First-principles data

* AuCu3 [P63/mmc], on the lattice of PdCu3: PBEsol density of states within about 0.2 eV of the Fermi level 0.317 states/eV per atom
* ScBi$_2$O$_4$Br [P4/mmm]: rMS-RPBEl calculated smallest direct gap 2.004 eV
* ZrTaNb2N4 [P4mm]: PBEsol formation energy -1.33 eV/atom
* Pd$_2$AgCu$_3$ [P4/mmm]: optB86b-vdW density of states within about 0.2 eV of the Fermi level 0.245 states/eV per atom
* lanthanum platinum bismuthide (LaPtBi) [F$\bar{4}$3m], lattice parameters set to ScPtBi values: r2SCAN (remark: doubtful: two programs disagree under PBEsol) calculated smallest direct gap 0.569 eV
* MgLu$_2$SiO$_6$ [R$\bar{3}$]: PBEsol (remark: doubtful: two programs disagree under PBEsol) static dielectric constant 23.8
* Mg$_2$Al$_2$S$_3$Te$_2$ [P$\bar{3}$m1]: DD-r2SCANH calculated band gap 3.50 eV
* AgCu$_2$SbTe$_4$ [I$\bar{4}$2m], ε$_{biax}$ = +0.75% in the (110) plane: r2SCAN lowest optical phonon at the zone centre (negative if imaginary) 39.03 cm⁻¹